First-principles data

Q: What does HSE06 give for thallium nitrite (TlNO2) (space group P3121) (-2.4% biaxial strain in the (0001) plane)?
A: The calculated Eg is 3.04 eV.

Q: What does MVS give for La3Pd2Ge4 (space group C2/m) (+1% uniaxial strain along [010], other dimensions held)?
A: The calculated Eg is 0.00 eV.

Q: What does PBEsol+DMFT give for Ni2AgCu5 (space group C2/m) (+2% uniaxial strain along [001])?
A: The calculated Eg is 0.00 eV.

Task: estimate the LDA result for Pb4CGe3 (space group P3m1).
Answer: calculated Eg 0.00 eV

Q: What does r2SCAN give for Pd4Cu3Ga (space group Fmmm)?
A: The calculated Eg is 0.00 eV.

Q: What does HSE06 give for PbGeSeO6 (space group P312) (-1.5% uniaxial strain along [0001])?
A: The calculated Eg is 3.23 eV.

Task: estimate the r2SCAN-L result for CuAs2PtO6 (space group R3).
Answer: calculated Eg 0.00 eV

Q: What does HSE06 give for MgCd2Hg2Te5 (space group R3m)?
A: The calculated Eg is 0.83 eV.

Q: What does AM05 give for Ba2CaOsO6 (space group I4/m) (remark: not the ground state)?
A: The calculated Eg is 0.00 eV.

Q: What does HSE06 give for Sn4ZnSeTe4 (space group R3m)?
A: The calculated Eg is 0.00 eV.

Q: What does evGW0@PBEsol give for tin(II) bromide (SnBr2) (space group P42/mnm)?
A: The calculated Eg is 2.39 eV.
In the lab, SnBr2 (Pnma) shows a band gap of 3.4 eV.

Task: estimate the rev-vdW-DF2 result for TiV3SSe7 (space group Pm).
Answer: calculated Eg 0.00 eV

Task: estimate the HSE06 result for NaAs3O4I2 (space group Amm2) (at 4 GPa).
Answer: calculated Eg 1.15 eV

Task: estimate the HSE06+D3 result for HfSnPtSe6 (space group R3) (at 3 GPa).
Answer: calculated Eg 1.00 eV

Q: What does LDA give for HgCdSeTe (space group R3m) (on the lattice of HgMgSeTe)?
A: The calculated Eg is 0.00 eV.

Q: What does PBEsol give for Pd4Co3Sn2 (space group C2/m)?
A: The calculated Eg is 0.00 eV.